Task: estimate the r²SCAN result for Zn₃Au₁₀F₈ in P2/m (no spin).
Answer: ρ_calc 12.54 g/cm^3, cohesion energy 3.40 eV/atom and N(E_F) 0.137 per eV per atom

Q: What does r²SCAN give for Y4B3 in Pmma?
A: The ρ_calc is 4.60 g/cm^3, the formation energy ΔE_cp relative to the most competing phases is 24 meV per atom, the cohesion energy is 5.39 eV/atom and the N(E_F) is 0.48 per eV per atom.

Task: estimate the r²SCAN result for TiIrBe₂ in Fm3̄m.
Answer: ρ_calc 9.47 g/cm^3, cohesion energy 5.45 eV/atom and N(E_F) 0.304 per eV per atom

Q: What does r²SCAN give for Na₂MgMn₂P₂F₂ in Cmce?
A: The ρ_calc is 3.48 g/cm^3, the formation energy ΔE_cp relative to the most competing phases is 15 meV per atom and the cohesion energy is 3.84 eV/atom.

Q: What does r²SCAN give for Mg3Al2Si3O12 in Ia-3d?
A: The ρ_calc is 3.57 g/cm^3, the formation energy ΔE_cp relative to the most competing phases is 17 meV per atom and the cohesion energy is 6.13 eV/atom.
Experimentally, Mg3Al2Si3O12 (Ia-3d) has a density of 3.56 g/cm³ (garnet, 298 K).

Task: estimate the r2SCAN+U result for YNiCoO₄ in P1̄.
Answer: ρ_calc 5.68 g/cm^3 and formation energy ΔE_cp relative to the most competing phases 71 meV per atom

Q: What does r2SCAN+rVV10 give for ordered Sn₀.₇₅Ge₀.₂₅Te in R3m?
A: The ρ_calc is 6.32 g/cm^3, the formation energy ΔE_cp relative to the most competing phases is 20 meV per atom and the cohesion energy is 3.27 eV/atom.

Q: What does r²SCAN give for MoRh₂Cu in P2₁/m?
A: The ρ_calc is 11.18 g/cm^3, the formation energy ΔE_cp relative to the most competing phases is 25 meV per atom, the cohesion energy is 5.27 eV/atom and the N(E_F) is 0.61 per eV per atom.

Task: estimate the r2SCAN+rVV10 result for SnWO₃ in P1̄ (no spin).
Answer: ρ_calc 7.59 g/cm^3 and cohesion energy 5.88 eV/atom

Task: estimate the r²SCAN result for Ga₂TiO₂ in P2₁2₁2.
Answer: ρ_calc 4.74 g/cm^3, formation energy ΔE_cp relative to the most competing phases 231 meV per atom, cohesion energy 4.97 eV/atom and N(E_F) 0.32 per eV per atom

Q: What does r²SCAN give for antimony arsenide in Pnma?
A: The ρ_calc is 5.70 g/cm^3, the formation energy ΔE_cp relative to the most competing phases is 1 meV per atom and the cohesion energy is 2.71 eV/atom.
When SbAs (allemontite, R-3m) is measured, the density is 6 g/cm³.

Q: What does r2SCAN+U give for YTiF₆ in P1̄?
A: The ρ_calc is 3.01 g/cm^3 and the formation energy ΔE_cp relative to the most competing phases is 56 meV per atom.

Q: What does r²SCAN give for Zn₃GaN₃ in C2/c?
A: The ρ_calc is 6.28 g/cm^3 and the cohesion energy is 3.27 eV/atom.

Task: estimate the r2SCAN+U result for Ba₂VO₄ in P2₁/c.
Answer: ρ_calc 5.33 g/cm^3 and formation energy ΔE_cp relative to the most competing phases -8 meV per atom

Q: What does r²SCAN give for Mn₄AlGe in Amm2?
A: The ρ_calc is 6.29 g/cm^3, the formation energy ΔE_cp relative to the most competing phases is 32 meV per atom, the cohesion energy is 3.58 eV/atom and the N(E_F) is 0.39 per eV per atom.

Task: estimate the r2SCAN+rVV10 result for ZrMnP₂S in P2₁/m.
Answer: ρ_calc 4.38 g/cm^3, formation energy ΔE_cp relative to the most competing phases 199 meV per atom, cohesion energy 4.86 eV/atom and N(E_F) 0.15 per eV per atom